TlAgTe [#62]
functional: HSE06
calculated direct gap Eg^dir: 1.22 eV

BaPbTi2O6 [#160]
functional: HSE06
calculated direct gap Eg^dir: 3.99 eV

LiLa2FeO6 [#148]
functional: r2SCAN+U
calculated direct gap Eg^dir: 1.88 eV

Sr3YInO6 [#167]
functional: r2SCAN
calculated direct gap Eg^dir: 4.12 eV